Computed values

HSE06 run on tetragonal Tl2HSI (space group P4mm) finished: lowest zone-center optical phonon frequency (negative if imaginary) = 19.20 cm⁻¹